Crystal & Case & Theory & Shortest bond from adsorbate F to surface Cu [Å] \\
\hline
F adatom on a bare Cu(110) slab & adsorbate density 0.93 nm^-2 & vdW-DF2 & 2.00 \\